At the r2SCAN-D4//ωB97X-D3(BJ) level, NHCl → NCl + H (gas phase) (remark: not checked against measurements) shows a D_0 of 3.18 eV.
According to ωB97M-V//ωB97X-D3(BJ), the gas-phase dissociation allyl → CH2=C=CH2 + H (parent molecule: allyl radical) (remark: not checked against measurements) has a D_0 of 2.37 eV.
According to CCSD(T)//ωB97X-D3(BJ), the gas-phase dissociation P(OEt)2 → P(OEt) + OEt (remark: not checked against measurements; a structure keeps a stray imaginary mode) has a D_0 of 3.59 eV.
At the B2GP-PLYP-D3(BJ)//ωB97X-D3(BJ) level, the gas-phase dissociation iPrCpH → iPrCp + H (parent molecule: 1-isopropylcyclopentadiene) (remark: not checked against measurements) shows a D_0 of 3.36 eV.
At the ωB97M-V//ωB97X-D3(BJ) level, WFCl4 → WFCl3 + Cl (gas phase) (remark: not checked against measurements) shows a D_0 of 2.96 eV.
At the PBE0-D3(BJ)//ωB97X-D3(BJ) level, the gas-phase dissociation NFCl2 → NFCl + Cl (remark: not checked against measurements) shows a D_0 of 1.42 eV.
At the ωB97M-V//ωB97X-D3(BJ) level, the gas-phase dissociation LaCp3 → LaCp2 + Cp (remark: not checked against measurements) shows a D_0 of 4.38 eV.
According to PBE0-D3(BJ)//ωB97X-D3(BJ), the gas-phase dissociation Hguan → guan + H (parent molecule: N,N'-diisopropyl-N'',N''-dimethylguanidine, guan: the neutral radical of the N,N'-diisopropyl-2-dimethylamidoguanidinato ligand) (remark: not checked against measurements) has a D_0 of 3.98 eV.
According to B2GP-PLYP-D3(BJ)//ωB97X-D3(BJ), the gas-phase dissociation GaCl2(OiPr) → GaCl2 + OiPr (remark: not checked against measurements) has a D_0 of 3.84 eV.
At the ωB97M-V//ωB97X-D3(BJ) level, SnF(NH2) → SnF + NH2 (gas phase) (remark: not checked against measurements) shows a D_0 of 3.33 eV.
At the B2GP-PLYP-D3(BJ)//ωB97X-D3(BJ) level, AlCl3(AsH3) → AlCl2(AsH3) + Cl (gas phase) (remark: not checked against measurements) shows a D_0 of 5.15 eV.
At the ωB97M-V//ωB97X-D3(BJ) level, TeO2F → TeO2 + F (gas phase) (remark: not checked against measurements) shows a D_0 of 2.58 eV.
According to B2GP-PLYP-D3(BJ)//ωB97X-D3(BJ), the gas-phase dissociation GaH3(SMe2) → GaH3 + Me2S (remark: not checked against measurements) has a D_0 of 0.77 eV.
According to r2SCAN-D4//ωB97X-D3(BJ), the gas-phase dissociation PhNO2 → C6H4NO2 (SMILES O=[N+]([O-])c1[c]cccc1) + H (parent molecule: nitrobenzene) (remark: not checked against measurements) has a D_0 of 4.68 eV.
According to PBE0-D3(BJ)//ωB97X-D3(BJ), the gas-phase dissociation InMe2(StBu) → InMe2 + StBu (remark: not checked against measurements) has a D_0 of 3.14 eV.
At the PBE0-D3(BJ)//ωB97X-D3(BJ) level, the gas-phase dissociation SiCl2Br2 → SiClBr2 + Cl (remark: not checked against measurements) shows a D_0 of 4.43 eV.
At the B2GP-PLYP-D3(BJ)//ωB97X-D3(BJ) level, the gas-phase dissociation NbF4(NHMe) → NbF4 + NHMe (remark: not checked against measurements) shows a D_0 of 3.42 eV.
At the B2GP-PLYP-D3(BJ)//ωB97X-D3(BJ) level, ReO3H → ReO2H + O (gas phase) (remark: not checked against measurements; a ground state's spin is unsure) shows a D_0 of 6.95 eV.
At the r2SCAN-D4//ωB97X-D3(BJ) level, BCl(AsH3) → B(AsH3) + Cl (gas phase) (remark: not checked against measurements; the neutral has a lower form) shows a D_0 of 4.85 eV.
At the ωB97M-V//ωB97X-D3(BJ) level, the gas-phase dissociation Hf(SiH3)(OMe)3 → Hf(OMe)3 + SiH3 (remark: not checked against measurements) shows a D_0 of 2.97 eV.
At the r2SCAN-D4//ωB97X-D3(BJ) level, the gas-phase dissociation iBu → iPr + CH2 (parent molecule: isobutyl radical) (remark: not checked against measurements) shows a D_0 of 3.81 eV.
At the B2GP-PLYP-D3(BJ)//ωB97X-D3(BJ) level, the gas-phase dissociation GaF3(PMe3) → GaF2(PMe3) + F (remark: not checked against measurements) shows a D_0 of 5.69 eV.
According to r2SCAN-D4//ωB97X-D3(BJ), the gas-phase dissociation InH3(py) → InH3 + pyridine (py: pyridine) (remark: not checked against measurements) has a D_0 of 0.86 eV.
At the ωB97M-V//ωB97X-D3(BJ) level, RuOCl2 → RuOCl + Cl (gas phase) (remark: not checked against measurements; a ground state's spin is unsure) shows a D_0 of 3.48 eV.
At the B2GP-PLYP-D3(BJ)//ωB97X-D3(BJ) level, the gas-phase dissociation MoF5(SMe) → MoF5 + SMe (remark: not checked against measurements) shows a D_0 of 1.62 eV.
At the CCSD(T)//ωB97X-D3(BJ) level, the gas-phase dissociation ScCl2(SMe) → ScCl(SMe) + Cl (remark: not checked against measurements) shows a D_0 of 5.58 eV.
At the PBE0-D3(BJ)//ωB97X-D3(BJ) level, the gas-phase dissociation acnac → CH3C(O)CHC(CH3)NCH2 + H (parent molecule: the neutral radical of the 4-methylamino-3-penten-2-onato ligand) (remark: not checked against measurements) shows a D_0 of 2.03 eV.
According to PBE0-D3(BJ)//ωB97X-D3(BJ), C2F3Cl → CFCl + CF2 (gas phase) (parent molecule: chlorotrifluoroethylene) (remark: not checked against measurements) has a D_0 of 3.85 eV.
According to ωB97M-V//ωB97X-D3(BJ), AlBr3(CO) → AlBr3 + CO (gas phase) (remark: not checked against measurements) has a D_0 of 0.43 eV.
At the PBE0-D3(BJ)//ωB97X-D3(BJ) level, the gas-phase dissociation ZnEt(NHtBu) → Zn(NHtBu) + C2H5 (remark: not checked against measurements) shows a D_0 of 2.86 eV.
At the r2SCAN-D4//ωB97X-D3(BJ) level, ZrFCl → ZrCl + F (gas phase) (remark: not checked against measurements; a ground state's spin is unsure) shows a D_0 of 6.76 eV.
According to r2SCAN-D4//ωB97X-D3(BJ), CH2FCF2 → CH2FCF + F (gas phase) (parent molecule: 1,1,2-trifluoroethyl radical) (remark: not checked against measurements) has a D_0 of 4.91 eV.